Relaxed structures from a DFT study of W on Hf's site near the interface of amorphous HfO2 on amorphous SiO2

They can include metastable forms and reference structures, such as a clean host or a free molecule. Learned potentials proposed many of the starting structures, and made any amorphous part.

A periodic cell (Hf39O150Si35W, charge +1, net moment 1 μB), relaxed in r2SCAN:
225
Lattice="11 0 0 0 11 0 0 0 24.3671" pbc="T T T"
O 7.039 3.674 0.088
Si 7.992 2.351 0.178
Hf 8.024 7.359 0.167
W 3.316 10.766 0.22
O 1.31 3.161 0.531
O 0.885 8.673 0.718
O 7.007 1.237 0.901
Hf 4.334 7.565 0.859
O 9.311 2.776 1.075
Hf 10.563 4.59 1.139
O 1.7 0.233 1.214
O 6.219 8.036 1.226
O 9.023 8.72 1.413
Hf 10.81 10.417 1.449
O 8.735 5.81 1.484
Hf 7.255 10.1 1.486
O 3.972 0.916 1.739
O 3.522 9.372 1.749
O 8.98 0.14 1.992
Hf 2.192 2.096 2.124
O 0.654 5.809 2.266
O 3.424 6.735 2.433
O 4.095 3.356 2.523
Hf 5.636 1.965 2.682
O 0.144 1.283 2.798
O 5.796 10.816 2.901
O 7.363 2.989 2.954
Hf 9.231 1.873 3.118
O 0.154 9.151 3.055
O 9.795 4.096 3.225
Hf 7.887 4.955 3.223
Hf 1.553 7.602 3.153
O 7.503 9.152 3.309
O 1.429 3.389 3.428
Hf 9.288 8.283 3.431
Hf 3.708 10.437 3.481
O 5.962 5.487 3.596
Hf 3.994 5.108 3.664
O 2.533 0.983 3.91
Hf 0.366 4.957 4.34
O 8.31 6.661 4.323
O 2.763 8.748 4.336
O 8.163 0.591 4.364
O 10.881 7.069 4.37
O 2.169 5.964 4.549
O 5.345 1.694 4.61
Hf 6.637 10.115 4.857
Hf 1.132 1.94 5.061
O 10.021 2.294 5.144
O 4.646 10.183 5.203
O 3.864 3.876 5.286
O 9.262 9.078 5.324
O 7.642 4.413 5.42
O 6.123 8.171 5.428
O 4.465 6.28 5.538
O 0.293 0.131 5.721
Hf 6.536 6.222 5.707
O 1.274 3.864 5.824
O 10.168 5.278 6.025
Hf 9.201 0.292 6.076
Hf 4.097 8.362 6.108
Hf 9.832 7.281 6.223
Hf 4.461 2.213 6.34
O 2.437 1.637 6.622
Hf 9.077 3.586 6.574
Hf 2.753 5.141 6.577
O 7.285 10.627 6.691
O 8.044 6.799 7.048
O 8.38 1.801 7.131
O 0.472 8.003 7.109
O 2.769 9.716 7.308
Hf 0.81 10.042 7.292
O 3.134 7.016 7.412
O 4.888 0.561 7.51
O 5.935 2.889 7.571
O 9.775 10.293 7.776
O 3.437 3.678 7.911
O 5.071 8.729 7.855
O 10.988 3.03 7.974
O 1.264 5.474 8.02
O 5.838 5.768 8.024
Hf 6.765 0.973 8.224
Hf 1.822 2.239 8.52
O 8.78 4.232 8.465
O 0.871 0.466 8.712
Hf 1.677 7.377 8.793
Hf 7.792 6.037 8.939
Hf 4.027 10.33 8.923
Hf 5.111 4.005 9.224
Hf 10.812 4.611 9.214
O 9.797 6.487 9.211
Hf 4.902 7.361 9.313
O 3.332 1.262 9.479
O 0.432 8.925 9.537
O 8.429 1.132 9.635
O 3.185 8.479 9.63
O 6.088 10.434 9.566
Hf 10.059 10.817 9.745
O 6.933 7.6 9.781
O 3.788 5.778 9.886
O 5.965 2.2 10.024
O 1.377 3.514 10.249
O 6.861 4.639 10.177
O 1.065 6.25 10.487
Hf 7.963 2.921 10.572
O 9.056 9.259 10.639
O 9.833 3.701 10.874
Hf 10.408 7.669 10.87
O 3.987 3.627 10.983
Hf 7.044 9.343 10.988
O 10.812 0.894 11.163
O 3.889 10.566 11.236
O 5.114 8.311 11.263
Hf 4.185 1.651 11.379
Hf 2.59 5.051 11.439
Hf 0.26 2.614 11.897
O 8.976 6.624 11.866
O 7.346 10.896 12.127
Si 4.177 9.288 12.183
O 2.363 1.882 12.316
O 7.839 2.442 12.431
O 0.353 7.919 12.546
O 5.425 1.547 12.887
O 1.043 4.349 12.95
Si 6.995 1.181 13.032
O 3.488 5.901 12.972
O 7.264 8.195 12.952
O 2.93 8.681 13.006
Si 8.4 7.041 13.297
O 5.226 9.728 13.375
Si 1.856 1.431 13.83
O 0.327 1.912 13.773
O 2.006 10.861 13.986
O 7.711 5.85 14.137
Si 0.064 7.625 14.1
Si 6.168 8.655 14.128
O 9.659 4.169 14.233
Si 4.321 6.033 14.347
O 9.457 7.791 14.277
Si 0.254 4.579 14.405
O 5.361 7.297 14.386
Si 2.317 9.349 14.368
O 7.449 0.895 14.554
O 5.063 4.603 14.576
O 0.45 6.161 14.621
O 2.803 2.187 14.874
O 0.968 8.67 14.923
Si 8.409 4.753 15.118
O 7.052 9.361 15.283
O 3.404 9.295 15.562
O 7.224 3.802 15.719
O 3.464 6.291 15.717
Si 7.654 10.835 15.736
O 0.708 3.897 15.795
Si 5.606 3.91 15.946
O 4.944 2.459 16.266
O 9.192 10.886 16.273
Si 3.392 2.013 16.369
O 9.137 5.442 16.387
O 0.286 1.446 16.836
O 3.087 0.52 16.878
O 6.785 0.274 17.015
Si 3.344 9.949 17.04
Si 0.883 2.959 17.097
O 5.076 4.838 17.189
Si 4.201 6.218 17.17
O 2.486 2.929 17.357
O 5.319 7.367 17.41
Si 10.001 0.658 17.457
O 4.731 9.841 17.785
Si 8.934 5.716 17.958
O 2.328 9.097 17.965
O 9.13 1.805 18.237
O 7.642 6.595 18.181
Si 6.15 10.394 18.189
O 3.091 6.505 18.317
O 0.137 3.486 18.444
O 10.215 6.509 18.522
Si 6.443 7.543 18.562
O 7.005 9.065 18.552
O 10.396 10.596 18.624
O 8.681 4.339 18.758
Si 9.67 3.109 19.047
Si 2.58 7.89 19.028
O 5.988 0.328 19.474
O 1.209 7.606 19.773
Si 10.669 7.216 19.89
O 5.898 7.113 20.034
Si 9.881 10.181 20.107
O 3.632 8.371 20.183
O 9.829 8.571 20.206
O 8.423 10.788 20.432
Si 7.018 0.537 20.674
O 9.675 2.877 20.669
O 7.197 2.122 20.835
Si 4.708 7.526 21.05
O 10.492 6.174 21.129
O 10.893 10.796 21.223
Si 8.375 2.87 21.64
O 3.932 6.23 21.646
O 7.848 4.344 22.043
O 6.317 10.948 21.997
O 5.39 8.449 22.232
O 0.908 1.832 22.587
Si 0.385 0.282 22.667
O 2.646 4.001 22.739
O 5.226 4.207 22.661
Si 10.662 6.577 22.686
O 1.016 7.528 22.71
Si 3.881 5.1 22.822
O 8.567 2.044 23.046
Si 6.091 9.712 22.963
O 1.717 10.275 23.035
Si 6.701 4.624 23.165
O 9.407 7.432 23.179
Si 1.987 2.698 23.439
O 6.744 6.152 23.615
Si 1.593 8.681 23.647
O 10.785 5.309 23.705
O 3.115 1.534 23.819
O 3.218 8.665 23.836
O 7.433 9.348 23.802
O 10.43 10.968 23.905
O 3.879 5.91 24.218
O 5.159 10.308 24.198

A periodic cell (Hf39O150Si35W, charge +2), relaxed in r2SCAN:
225
Lattice="11 0 0 0 11 0 0 0 24.3671" pbc="T T T"
O 6.993 3.624 0.124
Si 7.976 2.322 0.188
Hf 7.954 7.336 0.23
W 3.315 10.771 0.211
O 1.304 3.142 0.521
Hf 4.347 7.466 0.833
O 6.989 1.187 0.89
O 0.954 8.591 0.857
O 9.287 2.757 1.095
Hf 10.494 4.591 1.141
O 1.707 0.175 1.203
O 6.192 8.06 1.263
O 8.997 8.708 1.44
O 8.697 5.798 1.505
Hf 7.282 10.104 1.546
Hf 10.797 10.409 1.509
O 3.964 0.906 1.648
O 3.683 9.442 1.65
O 8.983 0.146 2.017
Hf 2.154 2.099 2.137
O 0.622 5.783 2.258
O 3.397 6.735 2.404
O 4.057 3.321 2.53
Hf 5.629 1.968 2.704
O 0.145 1.255 2.766
O 5.779 10.835 2.9
O 7.355 2.958 2.97
Hf 1.488 7.576 3.107
O 0.108 9.158 3.103
Hf 9.233 1.879 3.153
O 9.775 4.083 3.232
Hf 7.855 4.937 3.276
O 1.407 3.368 3.432
O 7.488 9.167 3.363
Hf 9.255 8.272 3.481
Hf 3.696 10.407 3.477
O 5.933 5.463 3.57
Hf 3.968 5.102 3.668
O 2.541 0.972 3.885
O 2.755 8.744 4.234
O 8.272 6.657 4.341
O 8.165 0.589 4.382
Hf 0.35 4.939 4.353
O 10.853 7.044 4.366
O 2.149 5.955 4.529
O 5.359 1.69 4.628
Hf 6.608 10.141 4.895
Hf 1.151 1.922 5.095
O 10.04 2.29 5.147
O 4.61 10.186 5.201
O 3.856 3.866 5.276
O 7.634 4.412 5.429
O 6.104 8.18 5.444
O 9.273 9.06 5.361
O 4.452 6.277 5.524
O 0.304 0.123 5.751
O 1.276 3.855 5.825
Hf 6.525 6.23 5.75
O 10.163 5.266 6.036
Hf 9.21 0.27 6.095
Hf 4.085 8.361 6.121
Hf 9.848 7.268 6.262
Hf 4.471 2.223 6.362
O 2.449 1.636 6.635
Hf 9.079 3.575 6.602
Hf 2.752 5.135 6.581
O 7.286 10.619 6.709
O 8.386 1.789 7.132
O 8.045 6.811 7.06
O 0.5 7.99 7.105
O 2.773 9.72 7.301
Hf 0.81 10.028 7.338
O 3.136 7.01 7.408
O 4.897 0.564 7.508
O 5.95 2.897 7.577
O 5.069 8.726 7.848
O 9.772 10.29 7.797
O 3.45 3.678 7.905
O 10.983 3.032 7.971
O 1.275 5.461 8.02
O 5.854 5.778 8.005
Hf 6.767 0.985 8.244
Hf 1.823 2.241 8.544
O 8.775 4.23 8.48
O 0.867 0.478 8.735
Hf 1.693 7.363 8.802
Hf 4.034 10.335 8.931
Hf 7.805 6.053 8.953
Hf 5.117 4.013 9.234
Hf 10.817 4.611 9.221
O 9.818 6.5 9.171
Hf 4.907 7.366 9.32
O 3.343 1.264 9.483
O 0.454 8.925 9.513
O 8.437 1.158 9.639
O 3.193 8.483 9.624
O 6.085 10.439 9.565
O 6.938 7.615 9.773
Hf 10.046 10.847 9.766
O 3.792 5.78 9.875
O 5.975 2.21 10.025
O 1.38 3.507 10.249
O 6.855 4.662 10.182
O 1.067 6.243 10.487
Hf 7.968 2.948 10.578
O 9.064 9.265 10.63
O 9.844 3.711 10.88
Hf 10.423 7.685 10.857
O 3.994 3.629 10.982
Hf 7.05 9.346 10.994
O 10.817 0.896 11.187
O 3.895 10.569 11.244
O 5.116 8.314 11.26
Hf 4.192 1.652 11.396
Hf 2.596 5.049 11.449
O 8.996 6.615 11.826
Hf 0.263 2.619 11.921
O 7.371 10.917 12.094
Si 4.191 9.292 12.196
O 2.374 1.894 12.328
O 7.851 2.465 12.432
O 0.369 7.954 12.523
O 5.447 1.546 12.889
O 1.068 4.355 12.948
O 7.281 8.18 12.915
Si 7.021 1.187 13.021
O 3.508 5.91 12.957
O 2.958 8.686 13.037
Si 8.42 7.027 13.263
O 5.267 9.728 13.367
Si 1.876 1.444 13.848
O 0.343 1.916 13.79
O 2.052 10.877 14
O 7.729 5.836 14.097
Si 0.081 7.651 14.079
Si 6.204 8.642 14.111
O 9.688 4.178 14.222
O 9.47 7.788 14.24
Si 4.338 6.036 14.336
Si 0.278 4.605 14.404
O 5.388 7.293 14.373
Si 2.341 9.363 14.395
O 7.514 0.878 14.523
O 5.07 4.602 14.565
O 0.477 6.188 14.591
O 2.815 2.212 14.888
O 0.972 8.696 14.915
Si 8.422 4.752 15.096
O 7.119 9.332 15.247
O 3.413 9.304 15.604
O 7.237 3.801 15.697
O 3.477 6.305 15.7
Si 7.679 10.819 15.71
O 0.734 3.944 15.801
Si 5.62 3.921 15.94
O 4.951 2.479 16.285
O 9.188 10.892 16.32
Si 3.398 2.032 16.386
O 9.136 5.456 16.364
O 0.282 1.498 16.812
O 6.714 0.243 16.916
O 3.082 0.538 16.889
Si 0.893 3 17.1
Si 3.328 9.967 17.08
O 5.108 4.873 17.173
Si 4.218 6.243 17.15
O 2.492 2.953 17.371
O 5.325 7.408 17.385
Si 10.03 0.688 17.463
Si 8.933 5.73 17.934
O 4.685 9.873 17.889
O 2.3 9.103 17.987
O 7.661 6.639 18.159
Si 6.139 10.423 18.157
O 9.152 1.814 18.272
O 3.106 6.518 18.301
O 0.14 3.519 18.449
O 10.228 6.5 18.503
Si 6.449 7.571 18.539
O 6.993 9.101 18.558
O 10.512 10.638 18.613
O 8.671 4.356 18.74
Si 2.571 7.883 19.029
Si 9.676 3.143 19.056
O 6.09 0.449 19.378
O 1.215 7.562 19.794
Si 10.662 7.214 19.87
O 5.895 7.106 20.001
O 9.839 8.588 20.146
Si 9.964 10.193 20.07
O 3.618 8.354 20.197
O 8.542 10.885 20.364
Si 7.117 0.592 20.581
O 9.685 2.952 20.689
O 7.224 2.167 20.858
Si 4.704 7.489 21.021
O 10.426 6.199 21.127
O 10.976 10.71 21.246
O 3.938 6.19 21.627
Si 8.392 2.917 21.669
O 6.438 10.87 21.844
O 7.841 4.375 22.122
O 5.399 8.395 22.221
O 0.88 1.776 22.619
Si 0.391 0.22 22.698
O 2.616 3.957 22.692
O 5.207 4.161 22.665
Si 10.541 6.588 22.686
Si 3.857 5.051 22.789
O 0.882 7.562 22.764
Si 6.099 9.71 22.841
O 8.583 2.056 23.061
O 1.75 10.234 23.147
Si 6.658 4.598 23.219
O 9.264 7.423 23.169
Si 1.96 2.678 23.428
O 10.69 5.323 23.707
O 6.633 6.113 23.739
Si 1.568 8.605 23.735
O 3.097 1.497 23.775
O 4.929 10.453 23.79
O 3.188 8.569 23.871
O 7.305 9.398 23.869
O 10.438 10.856 23.925
O 3.815 5.838 24.198

A periodic cell (Hf39O150Si35W, charge +2), relaxed in r2SCAN:
225
Lattice="11 0 0 0 11 0 0 0 24.3671" pbc="T T T"
W 3.462 0.084 0.181
O 6.896 3.503 0.199
Si 8.007 2.304 0.261
Hf 7.834 7.227 0.317
O 1.309 3.248 0.44
Hf 4.458 7.002 0.556
O 7.087 1.147 0.996
O 1.176 8.645 1.03
O 1.796 0.53 1.14
Hf 10.518 4.588 1.141
O 9.314 2.749 1.159
O 6.124 8.051 1.186
O 4.208 1.239 1.417
O 8.869 8.561 1.444
O 3.622 9.733 1.432
O 8.642 5.709 1.505
Hf 7.304 10.066 1.526
Hf 10.998 10.57 1.589
O 9.097 0.06 2.043
Hf 2.365 2.364 2.072
O 0.63 5.826 2.215
O 3.479 6.685 2.274
O 4.171 3.434 2.59
Hf 5.71 2.005 2.772
O 0.188 1.27 2.919
O 5.714 10.849 2.869
O 7.408 3.006 3.024
Hf 1.501 7.62 2.968
O 0.106 9.224 3.093
Hf 9.255 1.864 3.173
O 9.834 4.107 3.261
O 1.448 3.466 3.355
Hf 7.926 4.962 3.366
O 7.456 9.209 3.384
Hf 3.693 10.4 3.421
Hf 9.265 8.366 3.477
O 6.022 5.556 3.64
Hf 4.045 5.227 3.709
O 2.678 1.081 3.751
O 2.78 8.752 4.095
Hf 0.398 5.018 4.329
O 10.893 7.109 4.309
O 8.147 0.617 4.367
O 8.348 6.731 4.383
O 2.208 5.998 4.508
O 5.462 1.675 4.692
Hf 6.572 10.213 4.898
Hf 1.173 1.926 4.989
O 10.055 2.277 5.156
O 4.56 10.204 5.179
O 3.909 3.901 5.286
O 9.305 9.136 5.364
O 7.702 4.469 5.488
O 4.491 6.323 5.546
O 6.125 8.239 5.479
O 0.343 0.142 5.715
O 1.296 3.856 5.766
Hf 6.57 6.287 5.788
O 10.219 5.314 6.017
Hf 9.224 0.296 6.084
Hf 9.868 7.309 6.212
Hf 4.116 8.392 6.153
Hf 4.483 2.245 6.367
O 2.459 1.65 6.581
Hf 9.174 3.592 6.629
Hf 2.763 5.144 6.573
O 7.296 10.658 6.703
O 8.399 1.827 7.128
O 8.1 6.871 7.086
O 0.508 8.022 7.096
O 2.792 9.73 7.309
Hf 0.83 10.061 7.311
O 3.131 7.025 7.39
O 4.907 0.575 7.518
O 5.956 2.91 7.598
O 9.799 10.336 7.784
O 3.46 3.688 7.905
O 5.088 8.729 7.867
O 0.01 3.072 7.964
O 1.292 5.473 8.021
O 5.895 5.81 8.005
Hf 6.784 1.01 8.248
Hf 1.847 2.257 8.514
O 8.82 4.26 8.495
O 0.889 0.501 8.715
Hf 1.7 7.387 8.786
Hf 7.844 6.077 8.961
Hf 4.05 10.354 8.952
Hf 5.145 4.026 9.244
O 9.851 6.51 9.23
Hf 10.85 4.634 9.256
Hf 4.931 7.379 9.356
O 3.352 1.276 9.496
O 0.472 8.951 9.514
O 8.463 1.171 9.637
O 3.21 8.488 9.627
O 6.096 10.452 9.573
O 6.96 7.621 9.805
Hf 10.075 10.851 9.762
O 3.834 5.779 9.877
O 6 2.223 10.04
O 6.887 4.674 10.18
O 1.414 3.508 10.252
O 1.109 6.261 10.492
Hf 8 2.959 10.583
O 9.091 9.271 10.635
O 9.883 3.698 10.893
Hf 10.473 7.712 10.888
O 4.022 3.639 10.995
Hf 7.077 9.363 11.003
O 10.859 0.887 11.184
O 5.13 8.334 11.287
O 3.909 10.581 11.279
Hf 4.22 1.664 11.412
Hf 2.618 5.055 11.452
Hf 0.307 2.605 11.931
O 9.083 6.614 11.871
O 7.414 10.945 12.076
Si 4.231 9.319 12.243
O 2.416 1.902 12.371
O 7.874 2.49 12.44
O 0.443 8.009 12.543
O 5.481 1.552 12.902
O 3.52 5.943 12.947
O 7.329 8.176 12.896
Si 7.059 1.201 13.022
O 1.081 4.356 12.958
O 3.04 8.721 13.149
Si 8.488 7.054 13.289
O 5.347 9.752 13.379
O 0.368 1.906 13.801
Si 1.909 1.465 13.896
O 7.765 5.892 14.137
Si 0.148 7.689 14.095
Si 6.265 8.635 14.103
O 2.12 10.906 14.095
O 9.688 4.199 14.23
Si 4.339 6.074 14.332
O 9.534 7.839 14.25
Si 0.28 4.624 14.409
O 5.416 7.308 14.368
O 7.586 0.868 14.508
Si 2.423 9.398 14.509
O 5.048 4.633 14.581
O 0.503 6.205 14.582
O 2.809 2.272 14.944
O 1.047 8.699 14.972
Si 8.431 4.775 15.118
O 7.224 9.286 15.217
O 7.221 3.848 15.713
O 3.465 6.38 15.681
O 3.475 9.368 15.746
Si 7.652 10.805 15.703
O 0.709 3.971 15.82
Si 5.605 3.991 15.971
O 4.912 2.577 16.377
O 9.161 5.448 16.393
Si 3.364 2.102 16.456
O 9.083 10.923 16.469
O 6.482 0.156 16.737
O 0.2 1.554 16.863
O 3.058 0.603 16.955
Si 0.827 3.052 17.142
Si 4.187 6.34 17.141
O 5.123 5.001 17.171
Si 3.342 10.048 17.223
O 2.425 3.002 17.431
O 5.241 7.554 17.402
Si 9.974 0.739 17.558
Si 8.879 5.775 17.941
O 7.603 6.707 18.045
O 2.299 9.152 18.083
O 4.616 10.061 18.188
Si 6.141 10.503 18.154
O 3.065 6.555 18.294
O 9.092 1.861 18.363
O 0.054 3.59 18.478
Si 6.415 7.638 18.52
O 10.162 6.524 18.553
O 6.973 9.164 18.555
O 10.521 10.71 18.697
O 8.572 4.418 18.767
Si 9.592 3.219 19.104
Si 2.548 7.893 19.084
O 6.457 0.648 19.213
O 1.179 7.57 19.823
Si 10.623 7.239 19.91
O 5.893 7.11 19.973
O 9.796 8.614 20.152
Si 10.044 10.207 20.161
O 3.592 8.276 20.287
Si 7.207 0.563 20.61
O 8.711 10.998 20.596
O 9.574 3.05 20.739
Si 4.711 7.393 21.043
O 7.149 2.083 21.131
O 10.406 6.252 21.184
O 0.163 10.537 21.304
O 6.361 10.544 21.525
O 3.994 6.056 21.628
Si 8.343 2.938 21.783
O 7.743 4.38 22.27
O 5.423 8.197 22.305
O 2.436 3.904 22.393
O 5.145 3.951 22.595
O 0.8 1.669 22.663
Si 3.769 4.826 22.672
Si 10.395 6.665 22.742
Si 0.507 0.065 22.77
Si 6.056 9.619 22.764
O 0.607 7.759 22.952
O 8.973 7.309 23.116
O 8.668 2.099 23.16
Si 1.853 2.71 23.315
Si 6.492 4.472 23.314
O 1.93 10.151 23.282
O 4.828 10.456 23.537
O 3.113 1.684 23.588
O 10.62 5.391 23.745
O 3.166 7.964 23.812
Si 1.678 8.525 23.852
O 7.234 9.489 23.853
O 6.297 5.957 23.977
O 10.544 10.693 23.986
O 3.679 5.319 24.201

A periodic cell (Hf39O150Si35W, charge +3, net moment 1 μB), relaxed in r2SCAN:
225
Lattice="11 0 0 0 11 0 0 0 24.3671" pbc="T T T"
O 6.984 3.628 0.124
Si 7.966 2.323 0.178
Hf 7.938 7.353 0.197
W 3.287 10.763 0.201
O 1.302 3.14 0.559
O 6.98 1.188 0.888
Hf 4.325 7.474 0.855
O 0.94 8.581 0.866
O 9.277 2.761 1.09
Hf 10.465 4.598 1.124
O 1.688 0.181 1.223
O 6.172 8.062 1.27
O 8.977 8.708 1.444
O 8.686 5.796 1.478
Hf 7.269 10.105 1.542
Hf 10.784 10.405 1.512
O 3.925 0.907 1.67
O 3.653 9.434 1.66
O 8.973 0.146 2.027
Hf 2.133 2.092 2.169
O 0.606 5.755 2.292
O 3.36 6.726 2.426
O 4.022 3.317 2.541
Hf 5.606 1.965 2.683
O 0.135 1.271 2.788
O 5.761 10.839 2.898
O 7.333 2.953 2.956
Hf 1.466 7.581 3.121
O 0.091 9.152 3.111
Hf 9.213 1.882 3.152
O 9.745 4.085 3.23
Hf 7.816 4.937 3.218
O 7.477 9.187 3.371
O 5.895 5.458 3.548
Hf 9.227 8.269 3.478
Hf 3.679 10.398 3.473
O 1.424 3.347 3.559
Hf 3.936 5.093 3.665
O 2.511 0.94 3.905
Hf 0.304 4.935 4.346
O 8.228 6.649 4.295
O 2.744 8.729 4.253
O 8.155 0.598 4.397
O 10.83 7.04 4.373
O 5.355 1.7 4.619
O 2.118 5.917 4.585
Hf 6.588 10.17 4.89
Hf 1.128 1.847 5.122
O 10.031 2.295 5.144
O 4.589 10.204 5.21
O 3.807 3.866 5.291
O 7.589 4.413 5.393
O 6.09 8.201 5.438
O 9.257 9.041 5.372
O 4.444 6.285 5.525
Hf 6.527 6.25 5.712
O 0.285 0.081 5.762
O 1.243 3.815 5.931
O 10.146 5.26 6.018
Hf 9.195 0.249 6.11
Hf 4.089 8.384 6.13
Hf 9.866 7.282 6.275
Hf 4.484 2.223 6.355
Hf 9.017 3.582 6.548
O 2.467 1.615 6.635
Hf 2.802 5.183 6.603
O 7.272 10.632 6.711
O 8.047 6.798 7.033
O 0.524 8.004 7.105
O 8.417 1.785 7.156
O 2.765 9.721 7.345
Hf 0.803 10.04 7.39
O 4.9 0.58 7.525
O 3.197 7.019 7.457
O 5.97 2.905 7.571
O 0.072 3.13 7.736
O 9.757 10.269 7.816
O 3.469 3.685 7.911
O 5.085 8.748 7.855
O 1.286 5.502 7.985
O 5.86 5.778 8.009
Hf 6.774 0.994 8.255
O 8.835 4.24 8.446
Hf 1.901 2.24 8.556
O 0.793 0.571 8.724
Hf 1.714 7.393 8.813
Hf 7.811 6.057 8.933
Hf 4.073 10.324 8.953
O 9.834 6.526 9.138
Hf 5.132 4.018 9.243
Hf 10.831 4.667 9.188
Hf 4.923 7.361 9.315
O 3.348 1.252 9.491
O 0.478 8.957 9.51
O 8.444 1.18 9.649
O 3.213 8.485 9.649
O 6.115 10.448 9.571
O 6.959 7.619 9.757
Hf 10.023 10.864 9.789
O 3.812 5.778 9.887
O 5.979 2.218 10.033
O 1.363 3.497 10.185
O 6.885 4.662 10.168
O 1.06 6.229 10.454
Hf 7.979 2.954 10.602
O 9.072 9.263 10.64
O 9.866 3.709 10.826
Hf 10.428 7.695 10.857
O 3.986 3.622 10.977
Hf 7.059 9.342 11.016
O 10.81 0.88 11.22
O 3.929 10.572 11.243
O 5.136 8.309 11.251
Hf 4.212 1.652 11.422
Hf 2.61 5.053 11.462
O 9.006 6.612 11.803
Hf 0.273 2.617 11.91
O 7.399 10.93 12.086
Si 4.213 9.286 12.193
O 2.375 1.895 12.314
O 7.874 2.472 12.452
O 0.395 7.925 12.508
O 5.473 1.551 12.898
O 1.079 4.357 12.924
O 7.301 8.174 12.915
Si 7.048 1.185 13.037
O 3.523 5.913 12.953
O 2.974 8.688 13.024
Si 8.435 7.012 13.251
O 5.3 9.722 13.35
Si 1.878 1.442 13.842
O 0.35 1.934 13.78
O 2.042 10.873 13.971
O 7.738 5.822 14.075
Si 0.103 7.633 14.071
Si 6.225 8.635 14.118
O 9.701 4.181 14.207
O 9.492 7.767 14.221
Si 4.352 6.033 14.34
Si 0.292 4.594 14.399
O 5.401 7.29 14.368
Si 2.349 9.366 14.381
O 7.534 0.865 14.533
O 5.079 4.596 14.556
O 0.508 6.174 14.583
O 2.83 2.202 14.874
O 0.984 8.69 14.898
Si 8.431 4.746 15.088
O 7.137 9.325 15.251
O 3.427 9.313 15.58
O 7.246 3.795 15.684
O 3.486 6.303 15.696
Si 7.703 10.808 15.725
O 0.744 3.929 15.791
Si 5.629 3.912 15.933
O 4.964 2.467 16.269
O 9.215 10.88 16.32
Si 3.411 2.025 16.378
O 9.14 5.459 16.352
O 0.3 1.489 16.815
O 6.747 0.234 16.936
O 3.085 0.533 16.879
Si 0.907 2.992 17.099
Si 3.338 9.962 17.065
O 5.111 4.861 17.164
Si 4.217 6.229 17.154
O 2.509 2.952 17.358
O 5.319 7.395 17.4
Si 10.047 0.68 17.469
Si 8.934 5.728 17.926
O 4.699 9.866 17.862
O 2.311 9.089 17.962
O 7.652 6.621 18.156
Si 6.148 10.409 18.164
O 9.167 1.809 18.271
O 3.097 6.499 18.297
O 0.155 3.516 18.446
O 10.223 6.509 18.492
Si 6.447 7.556 18.55
O 6.994 9.084 18.571
O 10.518 10.634 18.627
O 8.683 4.35 18.728
Si 2.571 7.875 19.013
Si 9.688 3.14 19.051
O 6.074 0.426 19.392
O 1.213 7.571 19.783
Si 10.662 7.218 19.861
O 5.897 7.093 20.017
Si 9.956 10.192 20.078
O 3.619 8.348 20.18
O 9.838 8.586 20.16
O 8.53 10.878 20.372
Si 7.108 0.593 20.586
O 9.687 2.953 20.687
O 7.222 2.17 20.844
Si 4.697 7.491 21.02
O 10.432 6.196 21.116
O 10.961 10.718 21.261
O 3.926 6.201 21.645
Si 8.388 2.918 21.656
O 6.432 10.9 21.872
O 7.834 4.373 22.118
O 5.381 8.415 22.219
Si 0.365 0.232 22.71
O 0.855 1.787 22.654
O 2.605 3.964 22.726
O 5.193 4.165 22.674
Si 10.545 6.585 22.672
Si 3.847 5.06 22.802
O 0.885 7.559 22.763
Si 6.083 9.723 22.844
O 8.575 2.057 23.055
Si 6.65 4.598 23.211
O 9.272 7.421 23.166
O 1.729 10.243 23.17
Si 1.948 2.684 23.453
O 10.697 5.322 23.701
O 6.632 6.115 23.728
Si 1.553 8.603 23.742
O 3.081 1.487 23.78
O 4.923 10.46 23.82
O 3.176 8.589 23.88
O 7.292 9.394 23.868
O 10.417 10.852 23.938
O 3.812 5.85 24.214
